Calculated properties

| Compound | Case | Functional | Remark | Result |
|---|---|---|---|---|
| Ge(110), with one H on each top Ge atom | etch step (*Ge)(*GeH)GeF2 + HCl(g) → (*GeH)GeClF2 + *GeH (HCl breaking the Ge-Ge back bond; once the site has reacted with 1 HF), 1.36 nm² cell | transition-state theory on r2SCAN+rVV10 | this method missed its lab check on barriers | log10 of the reaction rate per free site in s⁻¹ from the gas phase at 1 Torr and 25 °C -22.4; log10 of the reaction rate per free site in s⁻¹ from the gas phase at 1 Torr and 250 °C -11.5; log10 of the reaction rate per free site in s⁻¹ from the gas phase at 1 Torr and 600 °C -5.6; log10 of the rate constant in s⁻¹ for reaction from the adsorbed state at 25 °C -17.3; log10 of the rate constant in s⁻¹ for reaction from the adsorbed state at 250 °C -4.6; log10 of the rate constant in s⁻¹ for reaction from the adsorbed state at 600 °C 2.1 |
| CH₃ adsorbed on Al/Ni-terminated NiAl(110) precovered with 7.5 CH₃ per nm² | supercell area of 0.94 nm² | optB88-vdW//rev-vdW-DF2 | the same calculation in rev-vdW-DF2 missed its lab check on clean surfaces; the layer rearranges into a lower form than its reference | adsorption energy ΔE_ads (exothermic negative) -1.74 eV; change in adsorbate binding energy from the clean surface (positive = weakened, negative = strengthened) -0.15 eV |